IrCo2Cr9 in Immm was studied in PBEsol, where its mean nearest-neighbour (NN) distance of cobalt for a coordination number of 14 equals 2.602 angstrom.